Computed values

Compound & Case & Functional & Si-Ge Wiberg bond order (bond to the leaving group) & IAO atomic charge at the Si centre [e] & IAO charge on the leaving Ge [e] \\
\hline
second transition state in the aqueous oxidation of the Si-Ge bond of Si(OH)2-Ge on an edge of a ten-atom cage cut from silicon and capped with H, as on a (100) face, with Si elsewhere (a cluster model of SiGe) by H2O2 & 3 further explicit waters, etchant at 1 mol/L, multistep oxidation; at this point: 2 H transfers & ωB97M-V/SMD//B3LYP-D4 & 0.80 & 1.19 & -0.17 \\